Formula; Case; Theory; Pt 5d share of the orbital emptied by vertical ionization [%]; F 2p share of the orbital emptied by vertical ionization [%]; O 2p share of the orbital emptied by vertical ionization [%]; C 2p share of the orbital emptied by vertical ionization [%]; Root-mean-square radius of the orbital emptied by vertical ionization [Å]
gaseous PtF(acac); name: (acetylacetonato)fluoroplatinum; ωB97M-V//ωB97X-D3(BJ); 60; 16; 13; 10; 1.7